- intermetallic Rh8IrAg3Zn12 (I4/mmm, No. 139): GGA-PBEsol average volume per atom 13.5 A^3/atom
- Eu(OH)3 (europium hydroxide) (P-1, No. 2): r2SCAN+rVV10 (remark: the magnetic order is undecided) saturation magnetization 1.10 T, energy of the lowest non-ferromagnetic order relative to the ferromagnetic state 1 meV per magnetic atom
- lithium manganese iron fluoride (LiMn2FeF8) (P-1, No. 2): r2SCAN+U average volume per atom 11.1 A^3/atom
- potassium vanadium oxide (KV4O5) (P1, No. 1): r2SCAN+U volumetric mass density 4.86 g/cc, E_compound − E_competing phases 34 meV/atom